At the r²SCAN level, Ca3RhPd2 (space group Cmmm) shows an interband contribution to ε_2 at 3 eV of 4.8 and an interband contribution to ε_2 at 5 eV of 3.9.

According to r²SCAN, PuAgCd (space group P-6m2) has an interband contribution to ε_2 at 0.5 eV of 41, an interband contribution to ε_2 at 0.75 eV of 50, an interband contribution to ε_2 at 1 eV of 40, an interband contribution to ε_2 at 1.25 eV of 32, an interband contribution to ε_2 at 1.5 eV of 28 and an interband contribution to ε_2 at 2 eV of 23.

At the r²SCAN level, Ti3C2S (space group P63/mmc) shows an interband contribution to ε_2 at 3 eV of 10 and an interband contribution to ε_2 at 5 eV of 11.

According to r²SCAN, Ca5LaAu6 (space group Cmmm) has an interband contribution to ε_2 at 3 eV of 8.2 and an interband contribution to ε_2 at 5 eV of 6.1.

According to r²SCAN, Ti3VAl2C2 (space group P3m1) has an interband contribution to ε_2 at 3 eV of 15 and an interband contribution to ε_2 at 5 eV of 14.

At the r²SCAN level, MgZn2Al (space group P4/mmm) shows an interband contribution to ε_2 at 0.5 eV of 84, an interband contribution to ε_2 at 0.75 eV of 47, an interband contribution to ε_2 at 1 eV of 52, an interband contribution to ε_2 at 1.25 eV of 36, an interband contribution to ε_2 at 1.5 eV of 23 and an interband contribution to ε_2 at 2 eV of 29.

At the r²SCAN level, ruthenium monosilicide (RuSi) (space group P21/c) shows an interband contribution to ε_2 at 0.5 eV of 29, an interband contribution to ε_2 at 0.75 eV of 24, an interband contribution to ε_2 at 1 eV of 20, an interband contribution to ε_2 at 1.25 eV of 18, an interband contribution to ε_2 at 1.5 eV of 14 and an interband contribution to ε_2 at 2 eV of 14.

At the r²SCAN level, YAlSi (space group Cmcm) shows an interband contribution to ε_2 at 0.5 eV of 18, an interband contribution to ε_2 at 0.75 eV of 21, an interband contribution to ε_2 at 1 eV of 28, an interband contribution to ε_2 at 1.25 eV of 25, an interband contribution to ε_2 at 1.5 eV of 25 and an interband contribution to ε_2 at 2 eV of 21.

According to r²SCAN, CaCu2Ga2 (space group I4/mmm) has an interband contribution to ε_2 at 3 eV of 5.8 and an interband contribution to ε_2 at 5 eV of 7.2.

At the r²SCAN level, Y3Pd2Al9 (space group Immm) shows an interband contribution to ε_2 at 0.5 eV of 44, an interband contribution to ε_2 at 0.75 eV of 37, an interband contribution to ε_2 at 1 eV of 36, an interband contribution to ε_2 at 1.25 eV of 34, an interband contribution to ε_2 at 1.5 eV of 32 and an interband contribution to ε_2 at 2 eV of 27.

According to r²SCAN, YRh3P (space group I4mm) has an interband contribution to ε_2 at 0.5 eV of 48, an interband contribution to ε_2 at 0.75 eV of 57, an interband contribution to ε_2 at 1 eV of 42, an interband contribution to ε_2 at 1.25 eV of 41, an interband contribution to ε_2 at 1.5 eV of 32 and an interband contribution to ε_2 at 2 eV of 22.

According to r²SCAN, YRhGaAl4 (space group P4/mmm) has an interband contribution to ε_2 at 0.5 eV of 26, an interband contribution to ε_2 at 0.75 eV of 23, an interband contribution to ε_2 at 1 eV of 19, an interband contribution to ε_2 at 1.25 eV of 17, an interband contribution to ε_2 at 1.5 eV of 21 and an interband contribution to ε_2 at 2 eV of 21.

At the r²SCAN level, LaPt2SbAs (space group P4/nmm) shows an interband contribution to ε_2 at 0.5 eV of 48, an interband contribution to ε_2 at 0.75 eV of 38, an interband contribution to ε_2 at 1 eV of 32, an interband contribution to ε_2 at 1.25 eV of 22, an interband contribution to ε_2 at 1.5 eV of 15 and an interband contribution to ε_2 at 2 eV of 15.

According to r²SCAN, Hf2IrZn (space group P4/mmm) has an interband contribution to ε_2 at 0.5 eV of 49, an interband contribution to ε_2 at 0.75 eV of 42, an interband contribution to ε_2 at 1 eV of 23, an interband contribution to ε_2 at 1.25 eV of 19, an interband contribution to ε_2 at 1.5 eV of 25 and an interband contribution to ε_2 at 2 eV of 22.

According to r²SCAN, Y2NiSi3 (space group Fmmm) has an interband contribution to ε_2 at 3 eV of 15 and an interband contribution to ε_2 at 5 eV of 11.

According to r²SCAN+rVV10, BaGa2Sb2 (space group R-3m) has an interband contribution to ε_2 at 3 eV of 20 and an interband contribution to ε_2 at 5 eV of 8.3.

According to r²SCAN, Sr2Mg2Pd (space group C2/c) has an interband contribution to ε_2 at 3 eV of 4.9 and an interband contribution to ε_2 at 5 eV of 2.1.

At the r²SCAN+rVV10 level, NiZr2Se6 (space group C2/m) shows an interband contribution to ε_2 at 3 eV of 7.7 and an interband contribution to ε_2 at 5 eV of 8.5.

According to r²SCAN, Zr2FeCo (space group P4/mmm) has an interband contribution to ε_2 at 3 eV of 17 and an interband contribution to ε_2 at 5 eV of 12.

According to r²SCAN, YAu2Ga2 (space group P4/nmm) has an interband contribution to ε_2 at 0.5 eV of 50, an interband contribution to ε_2 at 0.75 eV of 37, an interband contribution to ε_2 at 1 eV of 22, an interband contribution to ε_2 at 1.25 eV of 16, an interband contribution to ε_2 at 1.5 eV of 20 and an interband contribution to ε_2 at 2 eV of 14.

At the r²SCAN level, ErRuSi (space group Pnma) shows an interband contribution to ε_2 at 3 eV of 15 and an interband contribution to ε_2 at 5 eV of 8.1.

At the r²SCAN level, Mg2Rh2In3 (space group C2/m) shows an interband contribution to ε_2 at 0.5 eV of 55, an interband contribution to ε_2 at 0.75 eV of 35, an interband contribution to ε_2 at 1 eV of 28, an interband contribution to ε_2 at 1.25 eV of 21, an interband contribution to ε_2 at 1.5 eV of 19 and an interband contribution to ε_2 at 2 eV of 17.

At the r²SCAN level, ScPd5Se (space group P4/mmm) shows an interband contribution to ε_2 at 3 eV of 14 and an interband contribution to ε_2 at 5 eV of 8.1.

At the r²SCAN+rVV10 level, InMo3Te3 (space group P63/m) shows an interband contribution to ε_2 at 3 eV of 19 and an interband contribution to ε_2 at 5 eV of 14.